[r²SCAN] Li₂SiF₆ (#150): maximum Pockels coefficient r_max = 0.13 pm/V, largest EO figure of merit n³r = 0.34 pm/V, maximum electro-optic figure of merit n³r/ε (ε along the field) = 0.06 pm/V
[r²SCAN and r²SCAN+rVV10] AgAlTeS (#9): maximum Pockels coefficient r_max = 4.28 pm/V, largest EO figure of merit n³r = 74.6 pm/V, maximum electro-optic figure of merit n³r/ε (ε along the field) = 8.12 pm/V
[r²SCAN] CuScS₂ (#156): maximum Pockels coefficient r_max = 5.11 pm/V, largest EO figure of merit n³r = 146 pm/V, maximum electro-optic figure of merit n³r/ε (ε along the field) = 12.2 pm/V
[r²SCAN] RhSbTe (#198): maximum Pockels coefficient r_max = 0.32 pm/V, largest EO figure of merit n³r = 36.1 pm/V, maximum electro-optic figure of merit n³r/ε (ε along the field) = 1.22 pm/V, index of refraction (n) = 4.813
[r²SCAN and r²SCAN+rVV10] Sn(PF₆)F (#1): maximum Pockels coefficient r_max = 6.21 pm/V, largest EO figure of merit n³r = 24.9 pm/V, maximum electro-optic figure of merit n³r/ε (ε along the field) = 1.79 pm/V
[r²SCAN and r²SCAN+rVV10] In₂S₃ (#44): maximum Pockels coefficient r_max = 16.3 pm/V, largest EO figure of merit n³r = 213 pm/V, maximum electro-optic figure of merit n³r/ε (ε along the field) = 12.6 pm/V
[r²SCAN] AgZnAsS3 (Cc): maximum Pockels coefficient r_max = 6.39 pm/V, largest EO figure of merit n³r = 125 pm/V, maximum electro-optic figure of merit n³r/ε (ε along the field) = 11.1 pm/V
[r²SCAN] CuAuGa₂O₄ (#187): maximum Pockels coefficient r_max = 0.11 pm/V, largest EO figure of merit n³r = 2.16 pm/V, maximum electro-optic figure of merit n³r/ε (ε along the field) = 0.17 pm/V
[r²SCAN] BeCdSi2As4 (I-4): maximum Pockels coefficient r_max = 2.39 pm/V, largest EO figure of merit n³r = 83.5 pm/V, maximum electro-optic figure of merit n³r/ε (ε along the field) = 6.76 pm/V
[r²SCAN] ZnGaON (Pca21): maximum Pockels coefficient r_max = 1.11 pm/V, largest EO figure of merit n³r = 12.2 pm/V, maximum electro-optic figure of merit n³r/ε (ε along the field) = 1.15 pm/V
[r²SCAN and r²SCAN+rVV10] As₂TeSe₂ (#160): maximum Pockels coefficient r_max = 17.1 pm/V, largest EO figure of merit n³r = 2568 pm/V, maximum electro-optic figure of merit n³r/ε (ε along the field) = 26.5 pm/V
[r²SCAN and r²SCAN+rVV10] r-BN: maximum Pockels coefficient r_max = 4.11 pm/V, largest EO figure of merit n³r = 39.2 pm/V, maximum electro-optic figure of merit n³r/ε (ε along the field) = 6.30 pm/V
[r²SCAN] Ag₂BiAlS₄ (#31): maximum Pockels coefficient r_max = 5.51 pm/V, largest EO figure of merit n³r = 111 pm/V, maximum electro-optic figure of merit n³r/ε (ε along the field) = 6.13 pm/V
[r²SCAN] Ga2SnO4 (Ama2): maximum Pockels coefficient r_max = 7.95 pm/V, largest EO figure of merit n³r = 63.9 pm/V, maximum electro-optic figure of merit n³r/ε (ε along the field) = 3.52 pm/V
[r²SCAN] CsCa(CO3)F (P-62m): maximum Pockels coefficient r_max = 1.78 pm/V, largest EO figure of merit n³r = 7.47 pm/V, maximum electro-optic figure of merit n³r/ε (ε along the field) = 1.06 pm/V
[r²SCAN] Ba₃B₂N₄ (#19): maximum Pockels coefficient r_max = 0.83 pm/V, largest EO figure of merit n³r = 6.72 pm/V, maximum electro-optic figure of merit n³r/ε (ε along the field) = 0.43 pm/V